| compound | symmetry | system | functional | remark | result |
|---|---|---|---|---|---|
| HfIr2Zn | Fm-3m | Li substituting for Zn, 1 in 8 | SevenNet-l3i5 (machine-learned potential) | - | energy of substitution 0.07 eV |
| Au$_4$ZrLi | F$\bar{4}$3m, cubic | - | MS0 | - | volume per atom 18.1 Å³/atom |
| Al$_3$InAs$_4$ | P$\bar{4}$m2, tetragonal | - | HISS | - | computed widest gap in the density of states around E$_F$ 2.039 eV; computed E$_{gap}$ (HOMO-LUMO) 2.039 eV |
| PtNi3Al6 | P3m1 | (11-20) surface, 8.1 Å film | r2SCAN meta-GGA | - | surface energy γ 1.77 J m-2 |
| RuTaBa$_2$O$_6$ | P4/mmm, tetragonal | neutral carbon in an interstitial position, 30-atom simulation cell | BEEF-vdW | - | N(E) within ~0.4 eV of E$_F$ 0.133 states/eV per atom; spin polarization ratio near the Fermi energy -36.00 %; total spin moment per cell 1 μB; maximum spin magnetic moment on a single atom 0.546 μB |
| (010) AlScO$_3$ surface | P2$_1$/m, monoclinic | 11.3-Å-thick slab | HSE12s | - | computed lowest direct band-gap energy E$_{dir}$ 5.268 eV |
| (10$\bar{1}$0) Bi$_2$PtSr$_6$ surface | P$\bar{6}$2m, hexagonal | 7.6-Å-thick slab | r2SCAN meta-GGA | - | nearest-neighbor distance averaged over all atoms 3.260 Å; film thickness measured between the outermost atomic centers 6.678 Å; min. internuclear distance 3.231 Å |
| Al$_8$C$_3$N$_4$ | R$\bar{3}$m, rhombohedral | hydrogen incorporated on the nitrogen sublattice (site 2 of 2), substitution level 1/12 | r²SCAN+D4 | - | N(E) within ~0.4 eV of E$_F$ 0.088 states/eV per atom |
| (010) NbW$_2$TiO$_8$ surface | Cmm2, orthorhombic | 10.3-Å-thick slab | DFT (PBEsol) | - | WF 4.31 eV |
| Nb$_2$CSe$_2$ | P$\bar{3}$m1, trigonal | - | r²SCAN+D3(BJ) | - | volume per atom 17.2 Å³/atom |
| Ag$_2$Ba | P6/mmm, hexagonal | - | optB88-vdW | - | N(E) within ~0.2 eV of E$_F$ 0.399 states/eV per atom; average electron speed at the Fermi level 5.866 10⁵ m/s |
| MnAu2Ga | Fm-3m | - | HSE06 hybrid DFT | - | magnetic moment per atom 1.09 μB/atom |
| Ga$_6$Co$_5$ | Immm, orthorhombic | - | HSE06 hybrid DFT | doubtful: it includes the strain energy of another functional's geometry | formation energy from the elements -0.07 eV per atom |
| ZnRuLaSrBa$_2$O$_8$ | Amm2, orthorhombic | - | r2SCAN meta-GGA | - | formation energy from the elements -2.58 eV per atom |
| SrRuAlO6 | P312 | - | r2SCAN meta-GGA | - | magnetic moment per atom 0.11 μB/atom |
| HfZrCTe | P-3m1 | neutral Hf-on-Zr antisite, 32-atom cell | optB88-vdW | - | N(E) within ~0.4 eV of E$_F$ 0.263 states/eV per atom |